DFT (PBEsol) run on Ba2PtH4 (space group I4/mmm) (remark: doubtful: two programs disagree under PBEsol) finished: orientationally averaged electronic relative permittivity εr,∞ = 7.372, isotropically averaged refractive index n(λ → ∞) = 2.715, double refraction (ne − no) = -0.222
DFT (r2SCAN) run on CdMgSTe (space group Pmm2), -2.25% (100) biaxial strain, out-of-plane dimension fixed finished: E_strain = 10.31 meV per atom, average in-plane stress (σxx + σyy)/2 (tensile > 0) = -2.660 GPa
SevenNet-l3i5 (machine-learned potential) run on MoRh6Ga (space group P4/mmm) finished: single-crystal elastic constant C44 = 111.9 GPa, Poisson's ratio νH in the Hill approximation = 0.348, longitudinal sound speed in the polycrystalline material = 5.631 km s⁻¹, transverse sound velocity vt of the polycrystalline aggregate = 2.718 km s⁻¹, elastic Debye temperature θD = 374.7 K
BEEF-vdW run on SrAl (space group R-3m) finished: density of states N(E) averaged over approximately EF ± 0.2 eV = 0.586 states/eV per atom, mean magnitude of the group velocity on the Fermi surface = 3.152 10⁵ m/s
MS1 run on Mo3HfCN3 (space group P4mm) finished: mean atomic volume = 11 A^3/atom
rVV10 run on Li2H6PtO6 (space group P-3), -2.25% biaxial strain parallel to (0001) finished: theoretical energy band gap = 2.5 eV
DFT (r2SCAN) run on Mg2Zn3O5 (space group I-4m2), -3% biaxial strain parallel to (001) finished: a-axis lattice constant = 3.132 angstrom, cell parameter along the c axis = 23.69 angstrom, mass density = 4.642 g/cm3, mean nearest-neighbor separation = 1.959 angstrom, shortest Zn nearest-neighbour distance = 1.966 angstrom, distance from Zn to its farthest first-shell neighbor = 1.973 angstrom
mTASK run on InGa2AlSb4 (space group I-4), uniaxially strained by +3% along [110] finished: theoretical minimum direct band gap = 0.954 eV